Computed values

| Compound | Case | Method | Remark | Result |
|---|---|---|---|---|
| Si (silicon) | substitutional antimony atom adjacent to a substitutional sulfur atom (Sb(Si)–S(Si)), charge 0, spin 1/2, about C3v symmetry, nucleus: Si with 4 Si at 2.35 to 2.37 Å, 3.75 Å from the atom with the most spin, mean of 6 alike | HSE | the cell is far too small for this state; the isotropic part lacks core polarization | principal ²⁹Si hyperfine value (smallest in size) -14.8 MHz; principal ²⁹Si hyperfine value (middle in size) -15.9 MHz; principal ²⁹Si hyperfine value (largest in size) -17.6 MHz |
| diffusion of Mo along the Ir(111)–α-quartz SiO2(0001) coincidence boundary, SiO2 being O-terminated | matched at 13:4 surface cells, rotated by 13.9°, SiO2 strained by -0.4% and -0.4% | GGA-PBEsol | the same calculation in r2SCAN missed its lab check; an idealized interface | energy of the substitutional Mo above the most stable state of Mo there 0.00 eV; energy of the pair of substitutional Mo and a vacancy on Ir sites above the most stable state of Mo there 0.57 eV |
| amorphous In-Ga oxide (In:Ga = 3:1) | In atom (bonded to 6 O at 2.09 to 2.24 Å), defect-free, quenched sample 8 | r²SCAN | such values missed their lab check, which had only other elements; a learned potential made the glass | quadrupole coupling C_Q of ¹¹⁵In -161 MHz; field-gradient asymmetry η 0.51 |
| amorphous In-Ga-Zn oxide (In:Ga:Zn = 3:1:1) | O atom (bonded to 1 In and 2 Ga; 3.02 Å from the defect) at an O vacancy with one H 2.9 Å away (charge -1; as H on metal; the missing O was bonded to 2 In, 1 Ga and 1 Zn; the metals nearest to the vacant site are In at 1.4 Å, Ga at 1.7 Å, In at 2.5 Å, Zn at 2.5 Å and In at 3.6 Å) | HSE06 on r²SCAN geometries | such values missed their lab check; a learned potential made the glass; metals trap two of the electrons, and in HSE06 such forms are almost never as stable as charge +1 | quadrupole coupling C_Q of ¹⁷O 5.21 MHz |
| layered hexagonal (held flat) Al0.67Sc0.33N with P on 4.17% of the anion sites | stress-free, one quasi-random Al32Sc16P2N46 cell | r²SCAN | not checked against measurements | energy relative to the wurtzite phase 159.3 meV per formula unit |
| AlN(10-10) surface with each top-layer Al capped by one OH and each top-layer N by one H | band of the bend of NH bonded to three Al (the lower in wavenumber of 2 such; one mode per cell) at the reacting site after the step O-H* + HfCl4 → O-HfCl3* + HCl, 0.9 nm² cell | HSE06-D3(BJ) | the product may have lower forms | harmonic wavenumber 967 cm-1 |
| gas-phase ion-pair formation e⁻ + TaCl4(hfac) → TaCl4⁺ + hfac⁻ + e⁻ | hfac: hexafluoroacetylacetonato | PBE0-D3(BJ)//ωB97X-D3(BJ) | not checked against measurements | thermochemical threshold energy at 0 K 7.30 eV |
| pristine Al(111) | C atom (in C6H7; bonded to 3 C, and to Al of the surface) of reacted Pt(MeCp)Me3 (split into C3H9Pt (on Al) and C6H7 (on Al)), coverage 0.91 per nm² | RPBE ΔSCF on r²SCAN+rVV10 geometries | its lab check passed, but had no case like this; other products may be lower; a charge-transfer final state, so the main line may lie higher | core-level C 1s binding energy (from the Fermi level, calibrated to one measured line) 285.07 eV |
| a-InGaZnO4 (low density, 5.53 g/cc) | O atom (neighbours Ga at 1.89 Å (which has 4 O), Ga at 1.92 Å (5 O), Ga at 2.05 Å (5 O), Ga at 2.07 Å (6 O)), defect-free, quenched sample 7, 1 eV broadening, energy scale calibrated to ZnO's measured peak | LAK with a full core hole on r²SCAN geometries | not checked against measurements; a learned potential made the glass | peak cross-section of the O K-edge absorption (1st of 2 peaks) 1.49 Mb; peak cross-section of the O K-edge absorption (2nd of 2 peaks) 0.80 Mb |
| reaction Si3H8* → SiH3SiH2SiH2* + H* on Ru/Si-terminated CsCl-type RuSi(110) precovered with 12.3 O per nm² | 0.97 nm² cell | RPBE//rev-vdW-DF2 | not checked against measurements; the surface itself rearranges; the layer rearranges into a lower form than its reference; an adsorbed state may be short-lived; it may split as it lands; the layer has a lower arrangement that the search missed; the search may have missed a lower arrangement of the layer; may include a further rebuilding of the surface | reaction energy (each species adsorbed separately) 0.19 eV |
| MgZnO2 in space group Pmc2₁ with 3.12% Si substitution on the Mg sublattice, 6.6×10²⁰ cm⁻³ | ordered alloy, periodic array of neutral dopants, at the undoped r2SCAN lattice, no spin-orbit coupling | r²SCAN | not checked against measurements | shift on doping of the lowest level into which the valence band edge splits -0.050 eV; spectral weight of the lowest level into which the valence band edge splits 26 %; shift on doping of the second-lowest level into which the valence band edge splits 0.039 eV; spectral weight of the second-lowest level into which the valence band edge splits 57 % |
| gallium zinc oxide (amorphous, 1 Ga per 5 Zn) | Zn atom (bonded to 4 O at 1.95 to 2.05 Å), defect-free, quenched sample 4 | r²SCAN | such values missed their lab check; a learned potential made the glass | quadrupole coupling C_Q of ⁶⁷Zn -15.4 MHz; field-gradient asymmetry η 0.74 |
| GaAs (gallium arsenide) | tin on the gallium site adjacent to nitrogen on the arsenic site (Sn(Ga)–N(As)), charge 0, C3v symmetry, atom: the defect's N, with 3 Ga and 1 Sn as neighbours | r²SCAN | - | single-atom (Einstein) wavenumber (stiffest axis, with all other atoms held) 459 cm-1; single-atom (Einstein) wavenumber (middle axis, with all other atoms held) 458 cm-1; single-atom (Einstein) wavenumber (softest axis, with all other atoms held) 271 cm-1 |
| Pca2₁ Hf0.5Zr0.5O2 with 6.25% Er on cation sites, compensated by vacancies on 1.56% of O sites | (001) film at 0% biaxial strain, one quasi-random Hf15Zr15Er2O63 cell, uniform polarization reversal with oxygen crossing the cation planes, through Pbcm | HSE06 on r²SCAN+rVV10 geometries | 4f levels left out | calculated band gap (at the transition state) 4.84 eV |
| indium zinc oxide (amorphous, 1 In per 3 Zn) | In atom (with a share of the trapped electrons; neighbours O at 2.19, 2.21, 2.24 and 2.36 Å; H at 2.32 Å; nearest metal In at 2.88 Å; 2.06 Å from the defect) at an O vacancy holding one H (charge -1; as H on metal; the missing O was bonded to 2 In and 1 Zn; nearest metals Zn at 1.9 Å, In at 2.1 Å, In at 2.2 Å, Zn at 2.6 Å and Zn at 2.9 Å) | r²SCAN ΔSCF | not checked against measurements; a learned potential made the glass; it may ionize in a larger cell; metals trap two of the electrons, and in HSE06 such forms are almost never as stable as charge +1; without the cell's charged background, about 0.2 eV higher per unit of positive charge | core-level In 3d binding-energy shift (relative to its element's mean in the defect-free film) -0.27 eV |
| Si4O5N2 on Si(001) | interstitial H (charge +1; 1.3 Å into the Si from the interface; nearest its centre are H at 0.0 Å, Si at 1.6 Å and Si at 1.6 Å) in a stack | PBEsol on HSE06 geometries | atoms' shifts narrowly missed their lab check; one small model of the interface | initial-state Si 2p binding-energy shift caused by the defect (mean over 2 atoms 1.6 Å from the defect's centre) 0.98 eV; initial-state O 1s binding-energy shift caused by the defect (one atom 2.3 Å from the defect's centre) 0.69 eV; initial-state Si 2p binding-energy shift caused by the defect (mean over 2 atoms 3.1 Å from the defect's centre) 0.39 eV; initial-state O 1s binding-energy shift caused by the defect (one atom 3.2 Å from the defect's centre) 0.41 eV; initial-state Si 2p binding-energy shift caused by the defect (one atom 3.2 Å from the defect's centre) 0.46 eV; initial-state Si 2p binding-energy shift caused by the defect (one atom 3.3 Å from the defect's centre, the lower in value of 2 sorts there) 0.38 eV |